Computed values

GW (G₀W₀@PBE) run on SiCO4 (Cmmm), at 8 GPa finished: calculated E_g^dir = 3.716 eV
PBE+D3 run on GeSi4C7 (P-6), applied [11-20]–[1-100] shear of +0.75% finished: calculated E_g^dir = 0.239 eV
PBE run on rock-salt zinc(II) oxide, (110)-plane biaxial strain: -3% finished: lowest zone-centre optic mode frequency (negative when imaginary) = 193.7 cm⁻¹, average ε_∞ = 5.402 [measured: unstrained ZnO (wurtzite, P63mc): electronic permittivity = 3.75]
PBE run on ordered Mg0.2Zn0.8Se (R3m) finished: hole effective mass (harmonic mean over directions) = 0.266 m_0
PBEsol+D3(BJ) run on rock-salt germanium carbide finished: V/N = 10.0 Å3/atom
TPSS run on AgRbCsAsCl6 (F-43m) finished: enthalpy of formation = -1.20 eV/atom
PBEsol run on La2Ni4Zn3Ge3 (P6/mmm), +2.4% biaxial strain in the (0001) plane, other dimensions held finished: mean nearest-neighbour distance = 2.623 Å, minimum first-shell coordination distance d_min of Zn = 2.545 Å, distance from Zn to its farthest first-shell neighbor = 2.704 Å
PBEsol run on Sn7Si5 (P3m1), under an applied pressure of 1 GPa finished: calculated VBM–CBM gap = 0.00 eV